Formula	Symmetry	Case	Theory	Result
W4S3Se5	P3m1	-2% biaxial strain in the (0001) plane	PET-OMat-S+D3(BJ) (machine-learned potential)	mean atomic volume 18.5 A^3/atom
GaInSTe	Pmn21	-	DFT-PBEsol	longest center-to-vertex distance in the Te coordination polyhedron 2.690 Å